DFT results

Q: What does r2SCAN give for Pt on the Si site in β-Si₃N₄ (spin state with total moment 0 μB for defect charge 0 and 1 μB for defect charge -1) (remark: a lower electronic state was found; such barriers missed their lab check, and real ones can be far lower)?
A: The Eb,p (classical, CC diagram, q = -1 before capture) is 0.46 eV and the nonradiative hole capture barrier in the Marcus approximation, charge state -1 before capture is 0.24 eV.

Task: estimate the ωB97M-V//ωB97X-D3(BJ) result for the gas-phase dissociative electron attachment e⁻ + Ta(NtBu)(NEtMe)2 → Ta(NtBu)(NEtMe) + NEtMe⁻ (remark: not checked against measurements).
Answer: 0 K thermochemical threshold energy 3.36 eV

Q: What does PBEsol ΔSCF on r²SCAN+rVV10 geometries give for a C atom (in C3H7Cl2Si; bonded to 2 H, C and Si) of reacted Si(nPr)Cl3 (split into C3H7Cl2Si (on O) and Cl (with no bond to the surface)) on amorphous Al₂O₃ surface at a coverage of 7.2 OH per nm² (surface coverage 0.90 nm⁻²) (remark: its lab check passed, but had no case like this; one small patch, and a learned potential made the glass; the surface is metastable, as it has a lower form; other products may be lower)?
A: The C 1s binding energy (referenced to the vacuum level of the adsorbate-free surface, calibrated to one measured line) is 289.68 eV.

Task: estimate the ωB97M-V//PBE0-D3(BJ) result for the gas-phase reaction Ba(Me-amd)2 + H2O → Ba(OH)(Me-amd) + HMe-amd (Me-amd: N,N'-dimethylacetamidinato) (remark: not checked against measurements; the saddle lies below the separated products; the reactants first form a complex; the barrier from the reactants' complex may be much higher).
Answer: single-step enthalpy barrier at 298 K from separated reactants -71.6 kJ/mol, single-step Gibbs energy of the transition state relative to separated reactants at 298 K and 1 bar -26 kJ/mol, single-step Gibbs energy of the transition state relative to separated reactants at 500 K and 1 bar 6 kJ/mol and single-step Gibbs energy of the transition state relative to separated reactants at 700 K and 1 bar 38 kJ/mol

Q: What does r2SCAN give for a Ga atom (bonded to 4 O; 3.27 Å from the defect) at an O vacancy holding one H (charge +1; as H on metal; the missing O was bonded to 2 Ga and 1 Zn; nearest metals Ga at 1.8 Å, Ga at 2.0 Å, Zn at 2.7 Å, Zn at 2.9 Å and Zn at 3.2 Å) in melt-quenched amorphous InGaZnO₄ (quench rate 3 K/ps) (remark: not checked against measurements; a learned potential made the glass; without the cell's charged background, about 0.2 eV higher per unit of positive charge; with the core hole its sign may differ)?
A: The Ga 1s XPS binding energy shift (initial-state approximation) referenced to the mean of all Ga sites in the defect-free film is 0.05 eV and the initial-state Ga 1s core-level binding energy shift relative to the same atom in the defect-free structure is 0.04 eV.

Q: What does scalar-relativistic Hartree-Fock give for an isolated system of one neutral beryllium atom and one neutral arsenic atom (lowest-lying state found, central collision (b = 0), energy in the centre-of-mass frame) (remark: not checked against measurements)?
A: The minimum approach distance at an energy of 1 eV is 1.714 Å, the minimum approach distance at an energy of 3 eV is 1.572 Å, the minimum approach distance at an energy of 10 eV is 1.301 Å, the minimum approach distance at an energy of 30 eV is 1.007 Å, the minimum approach distance at an energy of 100 eV is 0.712 Å and the minimum approach distance at an energy of 300 eV is 0.507 Å.

Task: estimate the HSE06-D3(BJ)//r²SCAN+rVV10 with a CCSD(T) cluster correction result for the reaction Br* + H* → HBr(g) (recombinative desorption) at two bonded surface atoms (Ge-Br and Ge-H) on Ge(110) with H termination away from the reaction site (periodic surface cell, 1.36 nm²) (remark: not checked against measurements).
Answer: reaction energy to the separated products 2.34 eV, ΔEr to the adsorbed product state, prior to desorption 2.00 eV and ΔE_des of the gaseous product 0.34 eV

Task: estimate the detailed balance with unit sticking on rev-vdW-DF2 result for N2 adsorbed on Si-terminated ZrSi2(021) (axes c < a < b) (remark: this method missed its lab check on binding energies).
Answer: log10 of the desorption rate constant in s⁻¹ at 200 °C 11.8, log10 of the desorption rate constant in s⁻¹ at 300 °C 12.4 and log10 of the desorption rate constant in s⁻¹ at 400 °C 12.7

Task: estimate the ωB97M-V/SMD//B3LYP-D4 with 12 explicit outer waters plus a DLPNO-CCSD(T) correction found without them result for the aqueous equilibrium [Ga(H2O)6]³⁺ + CH3S⁻ ⇌ [Ga(CH3S)(H2O)5]²⁺ + H2O (ligand, in any protonation state: methanethiolate) (remark: the same calculation in ωB97M-V/SMD missed its lab check; the method's mean absolute error on like measurements is 2.3 log units; a structure keeps a stray imaginary mode).
Answer: log stability constant (log₁₀ K) at 25 °C 8.7

Q: What does optB88-vdW//rev-vdW-DF2 give for adsorbed CH₂CHCCH on β-phase Mo₂N(001) with a mixed Mo–N termination (remark: the same calculation in rev-vdW-DF2 missed its lab check on binding energies; the program warned about an electronic state)?
A: The harmonic ΔG_ads at 200 °C, 10 Pa is -2.07 eV, the harmonic ΔG_ads at 300 °C, 10 Pa is -1.77 eV and the harmonic ΔG_ads at 400 °C, 10 Pa is -1.47 eV.

Q: What does PBE0-D3(BJ)/SMD//B3LYP-D4 give for the aqueous cleavage of the Si-O bond of Si(OPO(OH)2)(OSiH3)2-OSiH3 (a cluster model of SiO2) by water (helped by H3PO4) (associative pathway, 3 additional explicit waters, etchant concentration 1 mol/L) (remark: this method missed its lab check; in ωB97M-V/SMD it lies below a neighboring minimum, so is no barrier from that side)?
A: The G(TS3, Si-O breaking) − ΣG(isolated reactants) at 25 °C is 32.6 kJ/mol.

Q: What does transition-state theory on rev-vdW-DF2//r²SCAN+rVV10 give for Mo(C6H6)2 adsorbed on a full inhibitor layer of bis(dimethylamino)dimethylsilane (bound by SiMe2(NMe2)2 + H* → SiC4H12N* + C2H7N; 2.1 per nm²), less one molecule per cell, on amorphous SiO2 with 4.1 OH per nm² (1.45 nm² cell) (remark: not checked against measurements; a structure isn't fully relaxed; one patch of a glass that a learned potential made; the reference layer relaxed to a lower form; the slab has a lower form; with estimated vibrations)?
A: The Arrhenius Ea for molecular desorption at 250 °C is 0.54 eV, the log10 of the rate constant for non-dissociative desorption in s⁻¹ at 150 °C is 10.0, the log10 of the rate constant for non-dissociative desorption in s⁻¹ at 250 °C is 11.2 and the log10 of the rate constant for non-dissociative desorption in s⁻¹ at 350 °C is 12.0.

Task: estimate the ωB97M-V/SMD//B3LYP-D4 result for the second intermediate in the aqueous cleavage of the Si-O bond of Si(OH)2-O in the ring Si(OH)2O(SiH2O)4 (a cluster model of SiO2) by water (3 further explicit waters, in pure water, associative path; at this point: adduct).
Answer: bond order (Wiberg) of the Si–O linkage to the departing fragment 0.48, q_IAO(central Si) 1.86 e and partial charge on the leaving oxygen from intrinsic atomic orbital analysis -0.97 e

Q: What does HSE06 on r²SCAN geometries give for a Zn atom (bonded to 4 O at 1.93 to 2.04 Å) in amorphous oxide of In and Zn in the atomic ratio 1:1 (pristine, quenched model 3) (remark: such values missed their lab check; a learned potential made the glass)?
A: The ⁶⁷Zn NQCC (C_Q) is -16.8 MHz.

Q: What does DD-r²SCAN give for the complex formed by As on the Si site and a vacancy on the C sublattice in 4H-SiC (P6₃mc) (most stable configuration of each charge state) (remark: not checked against measurements)?
A: The lowest eigenvalue of the elastic dipole tensor in charge state 0 (positive for lattice expansion) is -12.6 eV, the second-largest principal component of the elastic dipole tensor for charge state 0 (positive if the defect expands the lattice) is 5.0 eV and the maximum eigenvalue of the elastic dipole tensor Pij for q = 0 (positive = expansive) is 13.8 eV.

Q: What does r2SCAN give for an O atom (bonded to 1 Ga and 3 Zn; 3.74 Å from the defect) at an O vacancy holding one H (charge +1; as H on metal; the missing O was bonded to 1 In, 1 Ga and 2 Zn; nearest metals Zn at 1.6 Å, In at 2.0 Å, Ga at 2.5 Å, Zn at 3.1 Å and Zn at 3.3 Å) in amorphous indium gallium zinc oxide with an atomic ratio of In:Ga:Zn = 1:1:2 (remark: not checked against measurements; a learned potential made the glass; includes a lasting rearrangement of the glass; without the cell's charged background, about 0.2 eV higher per unit of positive charge; with the core hole its sign may differ)?
A: The O 1s XPS binding energy shift (initial-state approximation) referenced to the mean of all O sites in the defect-free film is 0.37 eV and the initial-state O 1s core-level binding energy shift relative to the same atom in the defect-free structure is 0.37 eV.

Q: What does r²SCAN on r²SCAN+rVV10 geometries give for the reaction Si-CH3 + NH3 → Si-NH2 + CH4 of one molecule with one Si-CH3 bond in porous organosilica glass (SiCOH) with Me/Si = 2/3 (simulation cell: Si₂₇C₁₈O₄₅H₅₄) (representative scissile bond of 1.83 Å, attacked Si center bearing 3 O and 1 C, departing C bearing 3 H and 1 Si, angled 110°, 110° and 112° from that bond) (remark: the same calculation in r2SCAN+rVV10 missed its lab check on reaction energies; the glass is a bond-switching model)?
A: The final-state energy relative to the free reactant molecule and pristine glass (by-product in the gas phase, negative if exoergic) is -0.70 eV.

Q: What does HSE06-D3(BJ)//r²SCAN+rVV10 give for the etch step *Mg + *OH + HCl(g) → *Mg-Cl + H2O(g) (HCl turning OH into H2O; once the site has reacted with 1 HCl) on unpassivated MgO(100) surface (supercell cross-section 1.41 nm²) (remark: not checked against measurements)?
A: The barrier height ΔE‡ above the adsorbed pre-reaction complex is 1.04 eV, the transition-state energy relative to the separated reactants is 0.27 eV and the max(E_later − E_earlier) over all pairs of states on the reaction pathway, desorption included is 1.19 eV.

Task: estimate the r²SCAN+rVV10 result for the etch step (*Si)Si(OH)3 → *Si(OH) + Si(OH)2(g) (Si(OH)2 leaving) on H-Si(111) surface with each top Si atom singly terminated (supercell cross-section 1.15 nm²) (remark: its k-points omit Γ, so the gap may be too wide).
Answer: highest occupied level of the slab relative to the vacuum level before reaction -5.01 eV, pre-reaction lowest unoccupied energy level of the slab with respect to vacuum -3.58 eV, E_HOMO of the reacted slab (E_vac = 0, any gas product removed) -4.98 eV and position of the slab's lowest empty electronic level after the step and loss of any gaseous product (vacuum level set to zero) -3.56 eV

Q: What does r²SCAN-D4//ωB97X-D3(BJ) give for gaseous BMe3(PH3) (name: trimethyl(phosphine)boron) (remark: not checked against measurements)?
A: The vertical IE is 9.43 eV and the adiabatic IP is 8.44 eV.

Q: What does rev-vdW-DF2 give for an adlayer of NH2 on Al-terminated Al3Ti(110) (1.4 nm² cell)?
A: The work function for an areal density of 5.7 adsorbates per nm² is 2.45 eV.

Task: estimate the r²SCAN+rVV10 result for Ce-doped polar orthorhombic ZrO₂ (Pca2₁) with Ce on 6.25% of cation sites (on a (111) polar-phase template at +2% epitaxial strain, in its own energetically favored orientation, one Zr₃₀Ce₂O₆₄ quasirandom configuration) (remark: not checked against measurements).
Answer: smallest pseudocubic lattice constant 5.132 Å, intermediate edge length of the pseudocubic cell 5.144 Å and max(apc, bpc, cpc) 5.335 Å

Task: estimate the r²SCAN+rVV10//rev-vdW-DF2 result for the reaction CCCH2O* → CH2CC* + O* on Cu(111) (remark: the same calculation in rev-vdW-DF2 missed its lab check).
Answer: energy barrier for the surface reaction from the adsorbed initial state 0.91 eV

Q: What does r²SCAN on r²SCAN+rVV10 geometries give for a free-standing (-111) film of 2 cation layers cut from monoclinic (P21/c) Hf0.5Zr0.5O2 (Hf and Zr in alternate planes, bare) (remark: not checked against measurements)?
A: The surface formation energy (mean of both faces) is 1.2 J/m², the E − E(bulk monoclinic P21/c) is 799.8 meV per cation and the magnitude of the vacuum-level offset between the two faces is 0.05 eV.

Q: What does CCSD(T)//ωB97X-D3(BJ) give for the gas-phase dissociative electron attachment e⁻ + InH(OtBu) → InH⁻ + OtBu (remark: not checked against measurements)?
A: The 0 K thermochemical threshold energy is 1.68 eV.

Q: What does B2GP-PLYP-D3(BJ)//ωB97X-D3(BJ) give for dissociative ionization of gaseous ZrFCl₃ into ZrFCl₂ + Cl⁺ + 2 e⁻ by electron impact (remark: not checked against measurements)?
A: The 0 K thermochemical threshold energy is 17.86 eV.

Q: What does ωB97M-V/C-PCM//B3LYP-D4 give for water-induced Ge–Si bond scission in aqueous GeH(SiH₃)(OH)-SiH₃ (a molecular model of SiGe) (alt. to lowest path found, direct mechanism with no adduct intermediate, pure H₂O, 3 additional explicit H₂O) (remark: this method missed its lab check; rough, as a constrained structure stands in for a saddle; ωB97M-V's barriers for Ge and SiGe are far above those from measured etch rates)?
A: The largest free energy barrier at 25 °C measured from the reactants or any preceding minimum is 181.7 kJ/mol.

Q: What does harmonic transition-state theory on rev-vdW-DF2 give for the reaction Ti(CH3CH(CH3)O)(NH2)* → Ti(CH3CH(CH3)OH)(NH)* on N/Ti-terminated TiN(100) (remark: this method missed its lab check on barriers)?
A: The 200 °C forward rate constant, log10(k/s⁻¹) is -11.5, the 300 °C forward rate constant, log10(k/s⁻¹) is -7.1, the 400 °C forward rate constant, log10(k/s⁻¹) is -4.1 and the log10 of the reverse rate constant in s⁻¹ at 300 °C is 8.4.

Task: estimate the DLPNO-CCSD(T)/CBS//B3LYP-D4 plus ωB97M-V/SMD solvation with no outer waters result for the aqueous equilibrium [In(H2O)6]³⁺ + C4H2O4²⁻ ⇌ [In(C4H3O4)(OH)(H2O)4]⁺ + H2O (ligand, in any protonation state: maleate) (remark: the same calculation in ωB97M-V/SMD missed its lab check; the method's mean absolute error on like measurements is 9.5 log units).
Answer: log stability constant (log₁₀ K) at 25 °C 18.3

Q: What does r²SCAN + spin-orbit coupling give for BaPd₂Sb₂ (I4/mmm) (r2SCAN-optimized geometry) (remark: without dispersion, so weakly bound layers or chains may lie too far apart)?
A: The average Fermi velocity is 7.58 ×10⁵ m/s.

Task: estimate the ωB97X-D3(BJ) result for the WCl₆ + SiH₂Cl₂ → WHCl₅ + SiHCl₃ ligand-exchange transition state in the gas phase (singlet-state reaction).
Answer: length of the breaking W–Cl bond 2.45 Å, Mayer bond order of the breaking W–Cl bond 0.79, length of the breaking Si–H bond 1.55 Å, Mayer bond order of the breaking Si–H bond 0.54, W···H separation in the nascent bond 1.85 Å and MBO of the forming W–H bond 0.35

Task: estimate the RPBE on r²SCAN+rVV10 geometries result for an MFM capacitor at V = 0 (film: Pca21 Hf₀.₅Zr₀.₅O₂ (111), both electrodes: Ru (0001)) (6 cation planes thick, ordered alloy, hcp Ru strained to fit the film, abrupt single-domain model, polarization counted from cubic fluorite, with 1/4 O removed for each outermost cation at its top interface, at the top electrode) (remark: the same calculation in r2SCAN+rVV10 missed its lab check; includes any change in the interface's bonding).
Answer: ΔφBn on switching P from pointing toward the electrode to pointing away from it -0.19 eV